Calculated properties

## silicon dioxide(10-10) surface (No. 152), α-quartz structure, 17.0 Å slab, relaxed in the 1×1 cell, a corrugated cut whose sides interlock by 1.15 Å, with O outermost on both sides, on one of the slab's two faces, for the Si atom 0.77 Å below the outermost atom
r2SCAN results
remark: the slab may have begun to change phase, so it may depend on the thickness; may depend on the slab's thickness
z − z_bulk (z along the outward surface normal): 0.91 Å
in-plane shift Δr∥ from the bulk lattice site: 1.04 Å
Bader charge: 3.08 e
shortest Si-O interatomic distance: 1.512 Å

## TiN (Fm-3m), A step (close-packed, with a square microfacet) on the Ti-ended (111) surface, unreconstructed, one layer high, from the vicinal (335) surface with terraces 9.5 Å wide, second lowest-energy edge termination in PBEsol at midway chemical potentials, whose least coordinated atom is Ti with 3 neighbours, with 0.33 more N atoms per period than the crystal and its terraces would have, for the N atom with 5 neighbours within 2.53 Å
PBEsol results
atomic shift from the bulk-truncated position perpendicular to the vicinal plane (positive toward the vacuum): 0.07 Å
mean signed deviation of bond lengths from their bulk values: -1.5 %

## tantalum metal (No. 229), kink in a step parallel to the [001] direction on the (110) facet, 9-fold coordinated Ta site (neighbors within 3.41 Å) on vicinal (14 7 -1) with 7.0 Å wide terraces and a kink–kink distance of 11.5 Å, no reconstruction
PBEsol results
atomic shift from the bulk-truncated position perpendicular to the vicinal plane (positive toward the vacuum): -0.15 Å
mean signed deviation of bond lengths from their bulk values: -2.1 %
occupied d-band center relative to the Fermi level: -1.58 eV

## TiRu(110) surface (No. 221), Ti site 2.14 Å under the highest surface atom, optimized 1×1 slab, 17.3 Å thick, cut between layers with spacing d = 2.17 Å, Ru + Ti termination at both top and bottom
r2SCAN results
z − z_bulk (z along the outward surface normal): 0.03 Å
in-plane shift Δr∥ from the bulk lattice site: 0.00 Å
Bader charge: 1.41 e
shortest Ti-Ru interatomic distance: 2.516 Å